Computed values

Q: What does r2SCAN ΔSCF give for an O atom (of a hydroxyl; neighbours Ga at 2.02 Å (which has 6 O), Zn at 2.11 Å (3 O), Zn at 2.12 Å (4 O); H at 0.983 Å; 0.98 Å from the defect) at interstitial H (charge -1; as a hydroxyl; nearest metals Zn at 2.2 Å, Zn at 2.3 Å, Ga at 2.4 Å, Ga at 2.5 Å and Zn at 2.6 Å) in amorphous Ga-Zn oxide (Ga:Zn = 1:1) (remark: a learned potential made the glass; metals trap two of the electrons; includes a lasting rearrangement of the glass; without the cell's charged background, about 0.2 eV higher per unit of positive charge)?
A: The EB(O 1s) − ⟨EB(O 1s, defect-free film)⟩ is 0.94 eV.

Q: What does RPBE//rev-vdW-DF2 give for the reaction Rh(C2H4)2(Cp)* → Rh(C2H4)2* + (Cp)* on Rh(111) precovered with 10.2 O per nm² (1.57 nm² of surface per periodic cell) (remark: includes a transfer of charge that depends on the cell, and is probably overstated; the barrier may be too high, as the path starts above the reactants' lowest state; DFT didn't follow the whole path; the reactant is unbound in this method, so this means little)?
A: The activation barrier relative to the adsorbed reactant is 1.59 eV.

Task: estimate the LAK on r2SCAN+rVV10 geometries result for WS2 (2H polytype, P63/mmc) containing 7.7×10²⁰ Os atoms per cm³ on 4.17% of its W lattice sites (no SOC, bulk layered, periodic neutral dopants at the undoped r2SCAN+rVV10 lattice constants, mm2 site) (remark: not checked against measurements).
Answer: fourth-lowest split CBM level, shift on doping 0.026 eV, CB-edge spectral weight in the fourth-lowest split level 19 %, shift on doping of the fifth-lowest level into which the conduction band edge splits 0.325 eV and spectral weight of the fifth-lowest level into which the conduction band edge splits 9 %

Task: estimate the DFT-r2SCAN result for the cadmium-fluorine pair (Cd_{Ga}–F_{i}) in GaN (charge -1, C1 but nearly Cs symmetry, atom: the defect's F, with 3 Ga, 4 N and 1 Cd as neighbours).
Answer: single-atom spring constant k_max along the stiffest direction with all other atoms clamped 15.7 eV/Å², second-largest eigenvalue of the single-atom Hessian (all other atoms frozen) 13.1 eV/Å² and on-site force constant along the softest direction (all other atoms fixed) 7.66 eV/Å²

Task: estimate the HSE06 on r2SCAN geometries result for an O atom (bonded to 2 In and 1 Ga; 3.38 Å from the defect) at an O vacancy (charge 0; the missing O was bonded to 3 In; nearest metals In at 1.7 Å, In at 2.0 Å, In at 2.3 Å, Ga at 3.0 Å and Ga at 3.5 Å) in amorphous phase of In-Ga-Zn-O with 3:2:1 cation stoichiometry (remark: such values missed their lab check; a learned potential made the glass).
Answer: ¹⁷O quadrupole coupling C_Q (eQV_zz/h) 5.71 MHz

Task: estimate the PBEsol on rescaled r2SCAN geometries result for an isolated [110] nanowire with a diameter of 2 nm, made of WSi2 (space group I4/mmm) (modeled as a periodic W36Si70 cell of 106 atoms).
Answer: density of states at the Fermi level 0.482 states/(eV atom)

Q: What does DFT-r2SCAN give for an O atom (neighbours In at 2.08 Å (which has 4 O), In at 2.09 Å (5 O), In at 2.10 Å (6 O); 3.45 Å from the defect) at an O vacancy holding one H (charge 0; as H on metal; the missing O was bonded to 2 In and 2 Zn; nearest metals Zn at 2.0 Å, In at 2.1 Å, In at 2.1 Å, Zn at 3.2 Å and Zn at 3.5 Å) in amorphous phase of In-Ga-Zn-O with 5:1:3 cation stoichiometry (remark: a learned potential made the glass; it may ionize in a larger cell; this form is never the stable one in HSE06)?
A: The s-orbital spin population in the atom's PAW sphere is 0.005 electrons and the p contribution to the atom's net spin in its projector augmented-wave (PAW) sphere is 0.044 electrons.

Task: estimate the DFT-PBEsol result for the band of the Si-O stretch of OH bonded to Si (one mode per cell) on Si(111)–OH at 100% coverage of the Si atop sites (cell covering 1.2 square nanometres) (remark: not checked against measurements; an idealized termination).
Answer: out-of-plane IR intensity per cell 330 km/mol

Task: estimate the RPBE//rev-vdW-DF2 result for the reaction CH3C(CH3)N* → CH3C(CH2)N* + H* on Al/Cu-terminated η2-CuAl(001) (axes b < c < a).
Answer: activation barrier relative to the adsorbed reactant 1.35 eV

Task: estimate the DFT-HSE06 result for oxygen interstitial close to the amorphous La2O3/amorphous SiO2 interface (4.4 Å deep in a-La2O3 from interface 1, coordination 2 La + 1 Si (q = +2), 2 La + 1 Si (q = -2)) (remark: one site in one model; includes a wider rearrangement of the stack; the defect moves or rebonds away from this site; its depth differs with its charge; this method missed its lab check; includes rebonding).
Answer: mass-weighted structural difference between the equilibrium geometries in charge states 0 and -2 19.5 amu^½ Å

Task: estimate the r2SCAN molecular dynamics result for one impact of a neutral 75 eV Ar atom on bare (110) face of W (projectile launched perpendicular to the surface, aimed to miss top-layer tungsten by 0.87 Å and tungsten 2.1 Å deep by 0.84 Å, 0 K substrate, depths taken from the highest host atom, negative above it) (remark: one trajectory, not a mean).
Answer: kinetic energy of the projectile at t = 19.4 fs 29.87 eV, kinetic energy of the projectile at t = 23.3 fs 39.81 eV, kinetic energy of the projectile at t = 36.4 fs 14.64 eV, kinetic energy of the projectile at t = 49.6 fs 24.14 eV, kinetic energy of the projectile at t = 61.5 fs 25.11 eV and kinetic energy of the projectile at t = 73.3 fs 25.22 eV

Q: What does r2SCAN with HSE06 band edges give for a substitutional rhenium impurity at the scandium site (Re_{Sc}) in cubic Sc2O3 (Wyckoff site 8a, coordination number 6 with O ligands, mean distance 2.12 Å, optimal growth conditions for this dopant, elemental-referenced chemical potentials 0 eV (Re) and -5.96 eV (Sc)) (remark: not checked against measurements)?
A: The formation energy (EF = Eg/2) is 0.48 eV.

Q: What does LAK on r2SCAN geometries give for an In atom (bonded to 5 O; 2.50 Å from the defect) at interstitial H (charge +1; as a hydroxyl; nearest metals In at 2.5 Å, Zn at 2.5 Å, Zn at 2.6 Å, Zn at 2.8 Å and Zn at 2.8 Å) in amorphous In-Zn-O with In:Zn = 1:5 (remark: such values missed their lab check, which had only other elements; a learned potential made the glass; includes a lasting rearrangement of the glass)?
A: The ¹¹⁵In quadrupolar coupling constant C_Q is 232 MHz.

Q: What does RPBE on r2SCAN geometries give for the recoil ejection of Br from the surface of amorphous HfO2 with 6.7 OH per nm², then modified (OH replaced by Br: 3.3 per nm²) (kick along the outward normal to the Br atom, which has 2 Br-Hf bonds to the surface and lies 2.00 Å below the highest atom, 1.19 nm² cell at 0 K) (remark: not checked against measurements; a learned potential made the glass)?
A: The unrelaxed removal energy of neutral Br (all atoms fixed) is 4.65 eV.

Task: estimate the HSE06 on r2SCAN+rVV10 geometries result for Na/Y co-substituted ZnO in the layered hexagonal phase, kept flat, with cation-site fractions of 4.17% and 4.17%, respectively (zero pressure, one Zn44Na2Y2O48 SQS) (remark: not checked against measurements).
Answer: E_VBM − E_VBM(wurtzite), aligned at the anions 0.01 eV and CBM offset from the wurtzite phase with alignment at the anions 0.03 eV

Q: What does DFT-HSE06 give for manganese at an interstitial site (Mn_{i}) in hafnon (HfSiO4) (remark: a lower state may be missing; this method missed its lab check on levels)?
A: The zero-phonon energy for hole capture at a centre of charge +1 is 4.37 eV, the Franck-Condon shift dFC for capture of a hole by a center of charge +1 is 1.01 eV, the average phonon energy ⟨ħω⟩ for hole trapping at a defect of charge +1 is 71 meV, the lower bound on the HR factor for hole capture at charge +1 is 14.3, the ΔEb (classical, nonradiative hole capture, q = +1) is 2.79 eV and the free-to-bound emission peak (radiative hole capture, initial q = +1) is 3.36 eV.

Task: estimate the DFT-r2SCAN result for a substitutional lithium impurity at the vanadium site (Li_{V}) in V2AlC (space group P6_3/mmc).
Answer: local magnetic moment on Li 0 μB, relaxation volume 1.6 Å³ and shortest Li-C interatomic distance 2.06 Å

Q: What does G0W0@ωB97X-D3(BJ)//ωB97X-D3(BJ) give for gaseous BHCl (name: chlorohydridoboron) (remark: not checked against measurements)?
A: The binding energy of occupied level 7, counted from the highest, with levels of like energy grouped is 17.8 eV and the binding energy of occupied level 8, counted from the highest, with levels of like energy grouped is 26.5 eV.

Q: What does DD-PBE0 on HSE06 geometries give for Mg on Zr's site next to Ta on Zr's site in monoclinic ZrO2 (space group P21/c) (charge -2, spin 1/2, about C1 symmetry, nucleus: Ta with 7 O at 2.00 to 2.25 Å, part of the defect and with the most spin) (remark: transition-metal guests' couplings missed their lab check; much of the isotropic part may be the PAW potential's error; the PAW potential made test molecules' isotropic parts too large; the orbital term is left out, and may be large; the isotropic part lacks core polarization)?
A: The ¹⁸¹Ta isotropic hyperfine constant a is -484 MHz.

Task: estimate the r2SCAN+rVV10 on rescaled r2SCAN geometries result for Cl at a vacancy trap on the N sublattice of MoN (space group Pnma) (Cl coordinated by 6 Mo and 7 N, vacancy formation energy included, Cl referenced to Cl2 gas and removed N to elemental N) (remark: not checked against measurements; the defect's cell may have distorted, which slightly raises its energy).
Answer: solution energy E_sol excluding zero-point energy 3.67 eV and ZPE-corrected solution energy (ZPE from r2SCAN) 3.73 eV

Q: What does LAK on r2SCAN geometries give for an O atom (bonded to 1 In and 3 Ga; to 1 In and 2 Ga without the defect; 2.59 Å from the defect) at interstitial H (charge -1; as H on metal; nearest metals Ga at 1.9 Å, Ga at 2.0 Å, In at 2.0 Å, Zn at 2.6 Å and In at 3.3 Å) in amorphous In-Ga-Zn oxide (In:Ga:Zn = 2:3:1) (remark: such values missed their lab check; a learned potential made the glass; usually not the lowest form at this charge)?
A: The ¹⁷O quadrupole coupling C_Q (eQV_zz/h) is -3.21 MHz.

Task: estimate the DD-r2SCAN result for B on Si's site next to Mg on Si's site in 4H-SiC (space group P63mc) (on the quasi-cubic site of Si and the quasi-cubic site of Si, net spin 2 μB at charge +1 and 3 μB at charge 0) (remark: the spin is unsure; a lower electronic state was found; such values missed their lab check).
Answer: photon energy of vertical emission on electron capture at charge +1, if radiative 2.43 eV and vertical absorption energy for exciting a valence band electron to the defect at charge +1 1.07 eV

Task: estimate the r2SCAN+rVV10 result for polar o-Hf0.5Zr0.5O2 with 3.12% of the cations replaced by Mg and 1.56% of the O sites left vacant as compensation (coherent with the (001) plane of the polar phase at +3% biaxial strain, in its own most stable orientation, one SQS supercell (Zr16Hf15MgO63)) (remark: not checked against measurements).
Answer: shortest lattice parameter of the pseudocubic cell 4.953 Å, intermediate axis length of the pseudocubic unit cell 5.189 Å and length of the longest pseudocubic cell edge 5.399 Å

Task: estimate the harmonic transition-state theory on rev-vdW-DF2 result for the reaction Al(iPr-amd)Cl2* → Al(iPr-amd)Cl* + Cl* on Al-terminated NiAl(100) (iPr-amd: N,N'-diisopropylacetamidinate) (remark: this method missed its lab check on barriers).
Answer: decadic logarithm of the forward rate coefficient in s⁻¹ at 200 °C 9.5, decadic logarithm of the forward rate coefficient in s⁻¹ at 300 °C 10.1, decadic logarithm of the forward rate coefficient in s⁻¹ at 400 °C 10.6, base-10 logarithm of the per-site reverse rate constant in s⁻¹ at 300 °C and unit coverages 6.3 and log10 of the reaction probability per incident gas molecule at 300 °C 0.0